| crystal | symmetry | case | functional | valence band maximum below the vacuum level [eV] |
|---|---|---|---|---|
| GeSiO4 | Cmmm | (100) surface, 12.3 Å film | PBE0@PBE | 9.8 |